{"compound": "[InI₂(H₂O)₄]+ in water", "system": "distorted octahedral, S = 0", "method": "ωB97M-V/SMD//B3LYP-D4 with no outer waters", "energy of the highest occupied molecular orbital [eV]": -9.203, "ε_LUMO (orbital may be diffuse) [eV]": -0.344, "implicit-solvent free energy of solvation [kJ/mol]": -409.0, "dipole moment (origin at the center of mass) [D]": 22.00}
{"compound": "aqueous [Ca(NH2OH)(OH)(H2O)6]⁺", "system": "dodecahedral, singlet, ligand bound by 1 amine N, protonated at O on N; ligand, in any protonation state: hydroxylamine", "method": "ωB97M-V/SMD//B3LYP-D4 with no outer waters", "energy of the highest occupied molecular orbital [eV]": -9.469, "ε_LUMO (orbital may be diffuse) [eV]": 0.417, "implicit-solvent free energy of solvation [kJ/mol]": -370.0, "dipole moment (origin at the center of mass) [D]": 13.49}
{"compound": "[Ge(C₂H₃O₂)₂(OH)₃]- (solvent: water)", "system": "trigonal bipyramidal, singlet, ligand bound by 2 carboxyl O; ligand, in any protonation state: acetate", "method": "ωB97M-V/SMD//B3LYP-D4 with no outer waters", "energy of the highest occupied molecular orbital [eV]": -10.193, "ε_LUMO (orbital may be diffuse) [eV]": 0.767, "implicit-solvent free energy of solvation [kJ/mol]": -273.4, "dipole moment (origin at the center of mass) [D]": 7.09}
{"compound": "Fe(C₃H₄N₂)₂(H₂O)₄²⁺ (aq)", "system": "octahedral, quintet, ligand bound by 2 ring N, protonated at ring N ×2; ligand, in any protonation state: pyrazole", "method": "ωB97M-V/SMD//B3LYP-D4 with no outer waters", "energy of the highest occupied molecular orbital [eV]": -8.855, "ε_LUMO (orbital may be diffuse) [eV]": 0.489, "implicit-solvent free energy of solvation [kJ/mol]": -764.5, "dipole moment (origin at the center of mass) [D]": 3.29}
{"compound": "aqueous-phase [Al(C₁₀H₁₃N₂O₈)(H₂O)]", "system": "octahedral, singlet, ligand bound by 2 amine N and 3 carboxyl O, protonated at carboxyl O; ligand, in any protonation state: ethylenediaminetetraacetate", "method": "ωB97M-V/SMD//B3LYP-D4 with no outer waters", "energy of the highest occupied molecular orbital [eV]": -10.256, "ε_LUMO (orbital may be diffuse) [eV]": 0.706, "implicit-solvent free energy of solvation [kJ/mol]": -228.5, "dipole moment [D]": 17.36}
{"compound": "aqueous-phase [VO(C₄H₄O₆)(H₂O)₃]", "system": "distorted octahedral, doublet, ligand bound by 1 alcohol O and 1 carboxyl O, protonated at alcohol O and carboxyl O; ligand, in any protonation state: L-tartrate", "method": "ωB97M-V/SMD//B3LYP-D4 with no outer waters", "energy of the highest occupied molecular orbital [eV]": -9.590, "ε_LUMO (orbital may be diffuse) [eV]": 0.470, "implicit-solvent free energy of solvation [kJ/mol]": -237.5, "dipole moment [D]": 18.28}
{"compound": "[Cu(C₅H₁₀NO₂S)(H₂O)₃]+ in water", "system": "octahedral, doublet, ligand bound by 1 amine N, 1 carboxyl O and 1 thioether S; ligand, in any protonation state: L-methioninate", "method": "ωB97M-V/SMD//B3LYP-D4 with no outer waters", "energy of the highest occupied molecular orbital [eV]": -8.793, "ε_LUMO (orbital may be diffuse) [eV]": -0.616, "implicit-solvent free energy of solvation [kJ/mol]": -385.8, "dipole moment (origin at the center of mass) [D]": 18.69}
{"compound": "aqueous [TiO(C2H4O2)(OH)2]²⁻", "system": "distorted square pyramidal, singlet, ligand bound by 2 alcohol O; ligand, in any protonation state: ethylene glycol", "method": "ωB97M-V/SMD//B3LYP-D4 with no outer waters", "energy of the highest occupied molecular orbital [eV]": -8.701, "ε_LUMO (orbital may be diffuse) [eV]": 0.970, "implicit-solvent free energy of solvation [kJ/mol]": -920.5, "dipole moment (origin at the center of mass) [D]": 9.51}
{"compound": "[Ce(C₆H₄O₂)₂(H₂O)₄]- (solvent: water)", "system": "distorted dodecahedral, doublet, ligand bound by 4 phenolic O; ligand, in any protonation state: catecholate", "method": "ωB97M-V/SMD//B3LYP-D4 with no outer waters", "energy of the highest occupied molecular orbital [eV]": -7.055, "ε_LUMO (orbital may be diffuse) [eV]": 0.542, "implicit-solvent free energy of solvation [kJ/mol]": -318.6, "dipole moment (origin at the center of mass) [D]": 10.22}
{"compound": "aqueous-phase [WO(C₄H₄O₆)(OH)(H₂O)]", "system": "distorted square pyramidal, doublet, ligand bound by 1 alcohol O and 1 carboxyl O, protonated at alcohol O and carboxyl O; ligand, in any protonation state: L-tartrate", "method": "ωB97M-V/SMD//B3LYP-D4 with no outer waters", "energy of the highest occupied molecular orbital [eV]": -8.319, "ε_LUMO (orbital may be diffuse) [eV]": 0.182, "implicit-solvent free energy of solvation [kJ/mol]": -216.3, "dipole moment [D]": 16.72}
{"compound": "[Sc(H₃SiO₄)(OH)(H₂O)₄]+ in water", "system": "octahedral, singlet, ligand bound by 1 O, protonated at O ×3; ligand, in any protonation state: silicate", "method": "ωB97M-V/SMD//B3LYP-D4 with no outer waters", "remark": "a structure keeps a stray imaginary mode", "energy of the highest occupied molecular orbital [eV]": -10.903, "ε_LUMO (orbital may be diffuse) [eV]": 0.363, "implicit-solvent free energy of solvation [kJ/mol]": -437.2, "dipole moment (origin at the center of mass) [D]": 20.13}
{"compound": "aqueous [Cr(SO4)2(H2O)4]⁻", "system": "octahedral, quartet, ligand bound by 2 sulfuryl O; ligand, in any protonation state: sulfate", "method": "ωB97M-V/SMD//B3LYP-D4 with no outer waters", "energy of the highest occupied molecular orbital [eV]": -10.142, "ε_LUMO (orbital may be diffuse) [eV]": 0.299, "implicit-solvent free energy of solvation [kJ/mol]": -374.5, "dipole moment (origin at the center of mass) [D]": 4.49}